First-principles data

According to SevenNet-0 (machine-learned potential), HfZr2SiO8 [Amm2] (remark: without LO-TO splitting) has a highest zone-center phonon of 791 cm-1.

At the DFT (PBEsol) level, a sheet of HfTiSe4 shows a mean distance to the nearest neighbour of 2.572 Å, a height between the outermost atoms of 3.164 Å, a lattice constant a of 3.596 Å, a lattice constant b of 6.228 Å and a mean distance from the Ti site to its 6 nearest neighbours of 2.560 Å.

According to GLLB-SC, KCl [Fm-3m] (at 3 GPa) has a calculated smallest direct gap of 10.24 eV. In experiments on KCl (Fm-3m) at ambient pressure, the band gap is 8.7 eV.

According to DFT (PBEsol), HgZnSeTe [R3m] (remark: without LO-TO splitting) has a highest zone-center phonon of 175 cm-1.

At the DFT-LDA level, Pb4SSe2Te [Pm] shows a formation energy of -0.5 eV/atom.

According to DFT (PBE), ZrSi [F-43m] (at 12 GPa) has a calculated band gap of 0.0 eV. As measured, ZrSi (phase not stated) at ambient pressure has a band gap of 0 eV (metallic, no gap).

According to TASK, BAs [F-43m] (on the lattice of BP) has an electron effective mass of 0.27 m_e.

At the r2SCAN meta-GGA level, wurtzite MgS [P63mc] shows an electron effective mass of 0.28 m_e.